DFT results

gas-phase ligand exchange between SiF$_4$ and SiH$_2$Cl$_2$ to form SiClF$_3$ and SiH$_2$ClF / ωB97M-V//ωB97X-D3(BJ) (remark: not checked against measurements) / ΔH of reaction at 298 K 9.0 kJ/mol / Δ$_r$G(100 °C, 1 bar) 2.5 kJ/mol / Δ$_r$G(200 °C, 1 bar) 0.8 kJ/mol / Δ$_r$G(300 °C, 1 bar) -1.0 kJ/mol / Δ$_r$G(400 °C, 1 bar) -2.7 kJ/mol
clean (111) facet of Cu, Hf(NO3)4 adsorbed on a full inhibitor layer of acetic acid (bound by AcOH → C2H3O2* + ½ H2; 6.7 per nm²), 1.48 nm² cell / transition-state theory on rev-vdW-DF2//r²SCAN+rVV10 (remark: not checked against measurements; the adsorbed precursor has a lower state, perhaps behind a barrier; with estimated vibrations) / lg(k$_{des}$/s⁻¹), molecular desorption, T = 150 °C 12.1
antipolar HfO$_2$ (orthorhombic, Pbca, No. 61) with site occupancies of 12.5% Al (cation) and 6.25% F (anion), stress-free, one quasi-random Hf28Al4O60F4 cell / HSE06 on r²SCAN+rVV10 geometries (remark: not checked against measurements; a more distorted form of the stress-free polar phase is lower) / energy relative to the polar o-phase (Pca2_1) 2.2 meV per formula unit
am-InGaZnO$_4$, Zn atom (bonded to 4 O; 3.79 Å from the defect) at an O vacancy holding one H (charge +1; as H on metal; the missing O was bonded to 2 Ga and 1 Zn; nearest metals Ga at 1.8 Å, Zn at 1.8 Å, Ga at 2.9 Å, Zn at 3.8 Å and Ga at 3.9 Å) / LAK on r²SCAN geometries (remark: such values missed their lab check; a learned potential made the glass) / C_Q(⁶⁷Zn) -30.4 MHz
reaction Ni(EtCp)* + O* → Ni(cyclo[C(CHCH3)CHCHCHCH])* + OH* on Ni(111) / harmonic transition-state theory on RPBE//rev-vdW-DF2 (remark: the barrier may be too low, as DFT didn't follow the whole path) / log10 of the forward rate coefficient in s⁻¹ per surface site at 200 °C, for unit coverages of the reactants 2.0 / log10 of the forward rate coefficient in s⁻¹ per surface site at 300 °C, for unit coverages of the reactants 4.0 / log10 of the forward rate coefficient in s⁻¹ per surface site at 400 °C, for unit coverages of the reactants 5.3 / log10 k$_b$ (s⁻¹ per site, unit coverages) at 300 °C 13.1
Al:HfO$_2$ in the non-polar Pbcn phase, with Al on 6.25% of cation sites and compensating V_O on 1.56% of O sites, stress-free, one quasi-random Hf30Al2O63 cell / GGA-PBEsol (remark: not checked against measurements) / energy relative to the polar o-phase (Pca2_1) 51.7 meV per formula unit
gaseous MoO2(OEt)2 / PBE0-D3(BJ) / shortest Mo-O distance, centre to ligand 1.680 Å / d$_{max}$(Mo-O), center to ligand 1.857 Å / q$_{IAO}$ of the central Mo 1.81 e / Bader charge of the central Mo atom 2.71 e
bare NiSi(010), in the setting Pnma, whose b is the shortest axis, surface Si atom (bonded to 4 Ni and Si, and to C of the adsorbate; 0.1 Å above the adsorbate-free surface's top heavy atom; one of 2 alike) beside intact adsorbed thiophene, coverage 0.89 per nm² / r²SCAN+rVV10 (remark: the thin slab distorts; the surface is metastable, as it has a lower form) / minimum bond distance r$_{min}$(Si–Ni) 2.28 Å / length of the longest silicon–nickel bond 2.42 Å / interatomic distance between bonded Si atoms 2.46 Å / silicon–carbon bond distance to the adsorbate 1.95 Å
clean (110) facet of Mo, MoCl5 adsorbed on a full inhibitor layer of butylphosphonic acid (bound by BuPO3H2 → PC4H10O3* + ½ H2; 5.9 per nm²), less one molecule per cell,, 1.54 nm² cell / transition-state theory on r²SCAN+rVV10 (remark: not checked against measurements; each molecule is taken to wait as the bound ion; the adsorbed precursor is ionized, so this holds only at about one per cell; the reference layer relaxed to a lower form; with estimated vibrations) / E$_a$(molecular desorption, 400 °C) in the Arrhenius rate law 2.17 eV / log10 of the attempt frequency for molecular desorption in s⁻¹ at 400 °C 16.8 / lg(k$_{des}$/s⁻¹), molecular desorption, T = 250 °C -4.1 / lg(k$_{des}$/s⁻¹), molecular desorption, T = 400 °C 0.6 / lg(k$_{des}$/s⁻¹), molecular desorption, T = 550 °C 3.6
aqueous-phase ligand substitution [PbCl(H$_2$O)$_3$]⁺ + Cl⁻ → [PbCl$_2$(H$_2$O)] + 2 H$_2$O / ωB97M-V/SMD//B3LYP-D4 with 12 explicit outer waters (remark: this method missed its lab check; the method's mean absolute error on like measurements is 1.8 log units) / decadic logarithm of the complexation constant at 25 °C -2.6 / Δ$_r$G⦵(25 °C) 14.6 kJ/mol
wurtzite ZnO (space group P6$_3$mc), zinc vacancy, charge -1, spin 1/2, about Cs symmetry, nucleus: Zn with 4 O at 1.89 to 2.02 Å, 5.18 Å from the atom with the most spin, mean of 2 alike / PBEsol on HSE06 geometries / C$_Q$(⁶⁷Zn) -14.8 MHz / atomic spin population (Voronoi partitioning) 0.007 electrons
amorphous indium gallium zinc oxide with an atomic ratio of In:Ga:Zn = 1:3:6, O atom (bonded to 2 Ga and 1 Zn; 2.54 Å from the defect) at interstitial H (charge -1; as a hydroxyl; nearest metals Zn at 2.3 Å, Zn at 2.4 Å, Ga at 2.4 Å, Zn at 2.7 Å and Zn at 2.9 Å) / r2SCAN meta-GGA (remark: such values missed their lab check; a learned potential made the glass; metals trap two of the electrons, and in HSE06 such forms are almost never as stable as charge +1) / electric quadrupole coupling constant C_Q of the O-17 nucleus 4.64 MHz / quadrupole asymmetry parameter η 0.40
gas-phase reaction HfI4 + cyclo[OSiH2OSiH2OSiH2] → Hf(OSiH2OSiH2OSiH2I)I3, second reactant: a molecular model of a siloxane ring of three Si; surface modeled: silica / ωB97M-V//ωB97X-D3(BJ) (remark: not checked against measurements; the new group bends back onto the metal, which a surface may not allow; the bond is only partly broken in the product) / ΔH of reaction at 298 K -25.2 kJ/mol / Δ$_r$G(100 °C, 1 bar) 31.0 kJ/mol / Δ$_r$G(200 °C, 1 bar) 47.0 kJ/mol / Δ$_r$G(300 °C, 1 bar) 62.9 kJ/mol / Δ$_r$G(400 °C, 1 bar) 78.7 kJ/mol
α-quartz SiO$_2$, substitutional phosphorus impurity at the oxygen site, net spin 0 μB at charge +3 and 1 μB at charge +2 / HISS (remark: it has rearranged away from the named sites; one charge is never the lowest (negative U); a lower electronic state was found; an unsure charge correction; such values missed their lab check) / vertical emission energy for radiative electron capture at charge state +3 4.27 eV / vertical absorption energy for exciting a valence band electron to the defect at charge +3 4.70 eV
amorphous Si$_3$N$_4$ (4.3 NH$_2$ and 4.3 NH per nm²) relative to amorphous SiO$_2$ (4.1 OH per nm²), initial uptake of tricarbonyl(trimethylenemethane)ruthenium after the inhibitor trimethoxy(propyl)silane (100 Pa; a full layer wherever it stays), precursor at 10 Pa / transition-state theory on rev-vdW-DF2//r²SCAN+rVV10 (no better than guessing on published processes) (remark: this method missed its lab check on sticking probabilities; first steps on ideal surfaces, not a film's selectivity; one patch of a glass that a learned potential made; the limits are for a further step that takes 1 s or no time; the reference surface relaxed to a lower form; the slab has a lower form; this approach missed its lab check on selectivity) / lower bound of log10 of the Si$_3$N$_4$-to-SiO$_2$ uptake-rate ratio at 150 °C -6.4 / lower bound of log10 of the Si$_3$N$_4$-to-SiO$_2$ uptake-rate ratio at 250 °C -6.5 / lower bound of log10 of the Si$_3$N$_4$-to-SiO$_2$ uptake-rate ratio at 350 °C -5.2 / upper bound on log10(r_Si$_3$N$_4$/r_SiO$_2$) at 150 °C -1.2 / upper bound on log10(r_Si$_3$N$_4$/r_SiO$_2$) at 250 °C 1.4 / upper bound on log10(r_Si$_3$N$_4$/r_SiO$_2$) at 350 °C 3.4
SiC (space group F-43m), interstitial Na at the extrinsic stacking fault on (111), charge +1 / HSE06 on r²SCAN geometries (remark: not checked against measurements) / energy of segregation from the guest's lower-energy side of the polar fault to its preferred site within or next to the fault (negative when bound) -1.276 eV
amorphous indium gallium zinc oxide with an atomic ratio of In:Ga:Zn = 1:4:1, O atom (neighbours Ga at 1.83 Å (which has 4 O), Ga at 1.83 Å (4 O), Zn at 1.90 Å (4 O)), defect-free, quenched sample 1 / LAK ΔSCF on r²SCAN geometries (remark: not checked against measurements; a learned potential made the glass) / O 1s binding energy relative to the average for oxygen in the defect-free film 0.41 eV
the aqueous cleavage of the Y-O bond of YF2(H2O)-OY(OH)2(H2O) (a cluster model of Y2O3) by HF2⁻, 3 further explicit waters, etchant at 1 mol/L, an alternative to the lowest path found, a path on which the metal first binds the new group / r²SCAN-D4/SMD//B3LYP-D4 (remark: this method missed its lab check; the metal has fewer neighbors than in many solids, so may react far more easily than its film; the metal may hold too few waters; ωB97M-V's barriers on metals are below measured ones; forms with a further bridge, which can be much lower, were left out) / overall free-energy barrier ΔG‡ (25 °C, largest climb from the reactants or any earlier minimum) 39.8 kJ/mol
α-MoSi$_2$, (101) top surface, current in that plane and perpendicular to [010], single crystal with fully diffuse surfaces / r²SCAN + a Boltzmann size-effect model (remark: not checked against measurements; its bulk resistivity comes from a calculation that missed its lab check) / ρ$_{film}$ (5 nm, 295 K) 71.6 μΩ cm / ρ$_{film}$ (10 nm, 295 K) 43.9 μΩ cm / ρ$_{film}$ (20 nm, 295 K) 28.7 μΩ cm
gaseous GeF3Cl / PBE0-D3(BJ) / Ge-F bond length (central atom to ligand) 1.693 Å / Ge-Cl bond length (central atom to ligand) 2.082 Å / q$_{IAO}$ of the central Ge 1.79 e / Bader charge of the central Ge atom 2.54 e
w-AlN, substitutional germanium impurity at the aluminum site neighboring a substitutional oxygen impurity at the nitrogen site, charge -2, Cs symmetry / r2SCAN meta-GGA / average O–Al bond length (3 bonds of the defect O, 72-site supercell, single k-point) 1.804 Å / net μ$_{spin}$ 0 μ_B
clean (111) facet of Pt, full inhibitor layer of aniline (bound by aniline → aniline*), 1.67 nm² cell, 1.8 molecules per nm² / transition-state theory on optB88-vdW//r²SCAN+rVV10 (remark: r2SCAN+rVV10 missed its lab check on layers' densities and losses) / lg(k$_{des}$/s⁻¹), molecular desorption, T = 150 °C 5.4 / lg(k$_{des}$/s⁻¹), molecular desorption, T = 250 °C 8.2 / lg(k$_{des}$/s⁻¹), molecular desorption, T = 350 °C 10.0 / lg(k$_{des}$/s⁻¹), molecular desorption, T = 450 °C 11.3
dissociation of adsorbed SiFI into adsorbed SiI and an adsorbed F atom on Ni-terminated δ-Ni$_2$Si(100) (axes b < a < c) / harmonic transition-state theory on r²SCAN+rVV10//rev-vdW-DF2 (remark: the same calculation in rev-vdW-DF2 missed its lab check on barriers; a bond is so stretched that an adsorbate may be little more than its pieces) / log10 k$_b$ (s⁻¹ per site, unit coverages) at 300 °C 7.9
O on N's site in a stack of amorphous HfO2 and amorphous SiO2 between TiN(001) electrodes with 1.7 more O per nm², in the electrode's outer plane at interface 1 (with the amorphous HfO2), at a site bonded to 5 Ti, 8.6×10¹³ per cm² / HSE06 hybrid DFT (remark: one site in one model) / Bader charge on O -1.42 e